{"compound": "bare tetragonal SrTiO3(001), TiO2-ended", "method": "r²SCAN on r²SCAN+rVV10 geometries", "remark": "the real surface's full reconstruction is left out", "surface-normal component of the clamped-ion dielectric tensor at the center of a thin slab": 5.1}
{"compound": "α-quartz SiO2(0001) with 9.7 F per nm²", "method": "r²SCAN on r²SCAN+rVV10 geometries", "surface-normal component of the clamped-ion dielectric tensor at the center of a thin slab": 2.4}
{"compound": "amorphous InGaZnO4", "method": "DD-PBE0", "remark": "a learned potential made the glass", "ion-clamped dielectric constant": 3.62}
{"compound": "bare bixbyite Y2O3(111)", "method": "r²SCAN on r²SCAN+rVV10 geometries", "surface-normal component of the clamped-ion dielectric tensor at the center of a thin slab": 3.9}
{"compound": "amorphous In-Ti-O (In:Ti = 5:1)", "method": "DD-PBE0", "remark": "a learned potential made the glass; not checked against measurements", "ion-clamped dielectric constant": 4.17}
{"compound": "bare GaP(110) surface", "method": "r²SCAN on r²SCAN+rVV10 geometries", "surface-normal component of the clamped-ion dielectric tensor at the center of a thin slab": 10.3}
{"compound": "bare GaAs(110)", "method": "r²SCAN on r²SCAN+rVV10 geometries", "surface-normal component of the clamped-ion dielectric tensor at the center of a thin slab": 12.3}
{"compound": "hydroxylated wurtzite ZnO(10-10), with 3.0 terminal OH, 3.0 bridging OH and 3.0 H2O per nm²", "method": "r²SCAN on r²SCAN+rVV10 geometries", "surface-normal component of the clamped-ion dielectric tensor at the center of a thin slab": 4.3}